Task: estimate the v2-sregTM result for Ge1 Si1 Ta1 V2 W1 in Pm.
Answer: density of states within about 0.4 eV of the Fermi level 0.568 states/eV per atom

Q: What does PBEsol give for Cs2SeS2 in Cmc21 (-2% uniaxial strain along [001])?
A: The calculated smallest direct gap is 1.114 eV.

Task: estimate the BEEF-vdW result for Hf2IrRhCo2Ga2 in P-4m2.
Answer: density of states within about 0.2 eV of the Fermi level 0.351 states/eV per atom, spin polarisation near the Fermi level 71.83 % and largest spin moment on one atom 0.989 μB

Q: What does GFN1-xTB (tight binding) give for Cu6 Sn1 in R3̄m (remark: without LO-TO splitting)?
A: The highest zone-center phonon frequency is 196 cm⁻¹.

Task: estimate the r²SCAN result for Ag2 Bi1 Ga1 Ge1 O6 in C2.
Answer: volume 14.6 Å³ per atom

Task: estimate the PET-MAD-S 1.6 (machine-learned potential) result for Au8 Pb2 Sb1 in C2/m.
Answer: shear modulus (Hill average) 14.20 GPa, Young's modulus (Hill average) 40.47 GPa, Poisson's ratio (Hill average) 0.425, longitudinal speed of sound in a polycrystal 2.703 km/s, transverse speed of sound in a polycrystal 0.976 km/s and elastic Debye temperature 118.9 K

Q: What does r²SCAN give for Co1 Mn1 in Pm3̄m?
A: The volume is 11.6 Å³ per atom.

Q: What does HSEsol give for O9 Pb3 Sn1 Ti2 in Cm (-4.5% uniaxial strain along [001], other dimensions held)?
A: The calculated smallest direct gap is 3.688 eV.

Q: What does Stillinger-Weber (force field) give for Cd5 Hg1 S3 Se2 Te1 in Cm (-2.4% biaxial strain in the (001) plane)?
A: The energy relative to the unstrained cell is 10.43 meV/atom and the mean in-plane stress, positive in tension is -2.635 GPa.

Task: estimate the LDA result for Br2 Cl1 K3 in P3̄m1.
Answer: volume 30.9 Å³ per atom

Q: What does TASK give for Hg3SbI3 in Pm?
A: The hole mass (harmonic mean over directions) is 0.111 m_e.

Q: What does SevenNet-l3i5 (machine-learned potential) give for Al4 Cr3 Mn4 Mo4 W1 in P4̄3m?
A: The volume is 13.4 Å³ per atom.

Q: What does HSE06 give for Au7Ni2 in P-31m (-1% uniaxial strain along [1-100])?
A: The calculated band gap is 0.00 eV.

Q: What does r²SCAN give for Cd1 Hg2 S4 Zn1 in Ama2?
A: The formation energy is -0.52 eV per atom.

Q: What does r2SCAN+D3(BJ) give for carbon diselenide (CSe₂) in Cmce (at 4 GPa)?
A: The mean electron effective mass is 0.65 electron masses.

Q: What does HSE06 give for Bi2 Ge1 In4 Te1 in I4̄2m?
A: The formation energy is -0.13 eV per atom.